* hexagonal chromium disilicide, uniaxially strained by -3.6% along [0001], zero transverse strain: r2SCAN calculated energy band gap 0.6 eV [experimental value: unstrained CrSi2 (P6222): band gap 0.3 eV (approximate value)]